DFT results

crystal	space group	system	theory	remark	result
cubic Y2O3	Ia-3	Ce on Y's site, on the 8a site with 6 O neighbours at a mean 2.28 Å	r2SCAN with HSE06 band edges	less sure for a partly filled d or f shell; the host's gap may be too narrow; not checked against measurements	transition level above valence band (+1/0) 3.43 eV; transition level below conduction band (+1/0) 2.22 eV
dissociation of adsorbed CH$_{2}$CO into adsorbed CHCO and H on Mo(110)	-	-	rev-vdW-DF2	-	C-H distance in the transition state (breaking bond) 1.31 Å; magnitude of the transition state's imaginary frequency (rigid slab) 188 cm-1; net Bader charge on the adsorbate in the transition state -1.29 e; zero-point correction to the forward barrier -0.14 eV
Si$_{3}$N$_{4}$ on polar-face GaN	-	N atom (bonded to 3 Si at 1.69 to 2.14 Å; 2.7 Å from the defect's centre; 3.4 Å into the amorphous Si3N4 from the interface at the Ga face (0001) of GaN) at an N vacancy (charge -1; 3.7 Å into the amorphous Si3N4 from the interface at the Ga face (0001) of GaN) in a stack	r2SCAN ΔSCF on HSE06 geometries	atoms' shifts narrowly missed their lab check; one small model of the interface; includes a wider rearrangement of the stack; atoms move off their sites; not converged with the cell's size	core-level N 1s binding-energy shift (relative to the same atom without the defect) -1.52 eV
solid Al2(tBu)4(N2H4)(N2H2)	-	molecular solid, C2/c, 2 f.u. per primitive cell	rev-vdW-DF2	-	density 1.092 g/cm³; lattice constant along the unique axis 5.751 Å
a vacancy of Ti in amorphous Ti47N33O20	-	mean over sites	RPBE on r2SCAN geometries	not checked against measurements; a learned potential made the glass; sites were chosen for an easy hop of the host's atom	barrier for a neighbouring Ti atom to hop in 0.95 eV
wurtzite GaN with Be on 8.33% of the cation sites and O on 8.33% of the anion sites	-	stress-free, one quasi-random Ga44Be4N44O4 cell, uniform polarization reversal through the layered hexagonal structure	HSE06 on r2SCAN+rVV10 geometries	not checked against measurements	switching barrier 436.9 meV per formula unit
a-Si$_{3}$N$_{4}$ (NH$_{2}$ areal density = 4.3 nm⁻², NH areal density = 4.3 nm⁻²)	-	etch step (*N)2SiF2 + H2O(g) → (*N)SiF2(OH) + *NH (H2O breaking the Si-N back bond; once the site has reacted with 1 HF), Si site with initial bond lengths Si-F 1.59, 1.60 Å and Si-N 1.72, 1.73 Å, breaking the 1.72 Å bond, 1.16 nm² cell	rev-vdW-DF2//r2SCAN+rVV10	r2SCAN+rVV10 missed its lab check on barriers; its edge-sharing tetrahedra may be unusually reactive; one patch of a glass that a learned potential made; one site of one small amorphous model; the surface is metastable, as it has a lower form	activation barrier (from the adsorbed state) 1.60 eV; transition-state energy (relative to the separated reactants) 1.00 eV; reverse barrier 1.32 eV
the reaction Ru(cyclo[CCHCHCHCH])* → Ru* + cyclo[CCHCHCHCH]* on Ru(10-11)	-	-	harmonic transition-state theory on RPBE//rev-vdW-DF2	-	log10 of the forward rate constant in s⁻¹ (200 °C) 6.4; log10 of the forward rate constant in s⁻¹ (300 °C) 7.6; log10 of the forward rate constant in s⁻¹ (400 °C) 8.4; log10 of the backward rate constant in s⁻¹ (300 °C, per site at unit coverages) 7.5